Zn2Fe3Ge (space group R-3m), spins parallel by DFT-PBEsol -> density of states N(E) averaged over approximately EF ± 0.2 eV 0.794 states/eV per atom, spin polarisation of the electronic states near the Fermi level -56.53 %, largest on-site spin moment 1.968 μ_B